DFT results

- Hf6C [R-3]: DFT (r2SCAN) net spin moment 0.0 μ_B/atom
- Ca2Zr7O16 [R-3]: DFT (r2SCAN) κL along a at 300 K (BTE, r2SCAN) 4.72 W/(m K), phonon thermal conductivity along b at 300 K from r²SCAN Boltzmann transport calculations 4.72 W/(m K), c-axis lattice thermal conductivity at 300 K from the Boltzmann transport equation with r2SCAN 4.53 W/(m K), phonon mean free path at which the normalized cumulative κL reaches 0.5 (BTE with r2SCAN, T = 300 K) 30.8 nm, direction-averaged phonon thermal conductivity of the isotopically pure crystal at 300 K from the Boltzmann transport equation with r2SCAN 4.67 W/(m K), proportion of heat-carrying phonon scattering due to four-phonon interactions in an r2SCAN BTE calculation at 300 K 5.9 %